DFT results

ωB97M-V//r2SCAN+rVV10 predicts that the reaction O-SiH3* + H2O2 → O-SiH2(OOH)* + H2 (co-reactant's ligand exchange; following O-H* + SiH3(NiPr2) → O-SiH3* + HNiPr2; the grafted Si is bonded to one O of the surface) on hydroxylated (101) surface of α-cristobalite SiO2, 4.9 OH nm⁻², all single silanols (1.63 nm² supercell) (remark: r2SCAN+rVV10 missed its lab check on barriers; a lower path may exist) has an activation barrier relative to the adsorbed state of 1.45 eV, a TS energy vs. separated reactants of 0.80 eV and an Ea,rev (from adsorbed products) of 1.85 eV.